Simulation summary

According to B3LYP, Pb3HfTi2O9 (Cmmm) (at 2 GPa) has a calculated lowest direct band-gap energy E_dir of 3.663 eV. At the rev-vdW-DF2 level, Ga2Ge2Te5 (P-3m1, #164) (+2.4% (0001) biaxial strain) shows a lattice parameter a of 4.230 angstrom, a unit-cell parameter c of 15.96 angstrom, a crystal density of 6.197 g cm⁻³, an average nearest-neighbor distance of 2.873 angstrom, a distance from germanium to the closest atom in its first coordination shell of 2.930 angstrom and a maximum first-shell Ge–neighbour separation r_max of 2.991 angstrom. According to DFT (LDA), Hg3Ni4Sn3 (P2/m, #10) has a density of electronic states g(E) within roughly 0.2 eV on either side of the Fermi level of 0.440 states/eV per atom. At the WC level, AgBrFNa (R3m, #160) shows a calculated lowest direct band-gap energy E_dir of 1.165 eV. At the GW (G0W0 from PBE) level, Cs2Se3 (Cmc21, #36) shows a calculated lowest direct band-gap energy E_dir of 1.848 eV. According to PBE+D3(BJ), GaLuSn (Imma, #74) (external pressure of 1.5 GPa) has an atomic volume of 22.1 A^3/atom. At the DFT (r2SCAN) level, Cr2NaNbO6 (R3, #146) shows a magnetic moment of 0.60 μ_B/atom. According to DFT (r2SCAN), L10 CoNi (P4/mmm) (at 10 GPa) (remark: without LO-TO splitting) has a highest optical phonon frequency at Γ of 301 cm-1. According to DFT (PBEsol), In2AlAs3 (P3m1) (on the lattice of In2AlSb3) (remark: doubtful) has a C44 of 21.03 GPa, a Poisson's ratio νH in the Hill approximation of 0.075, a vL (polycrystal) of 3.355 km/s, a transverse acoustic velocity vT in polycrystalline form of 2.274 km/s and a Debye temperature from elastic constants of 230.8 K. At the BLYP level, Cs2MnSnTe4 (Fddd, #70) (uniaxial strain ε = +3.6% along [010]) shows an electron effective mass m* of 0.30 m_0. At the PET-OMat-S (machine-learned potential) level, CoPdPt2Si4 (Pm, #6) shows a G_Hill of 72.54 GPa and a VRH Young's modulus of 190.6 GPa. According to MACE-MPA-0 (machine-learned potential), Co4PdSi10 (I4/mmm, #139) (remark: without LO-TO splitting) has a highest optical phonon frequency at Γ of 365 cm-1.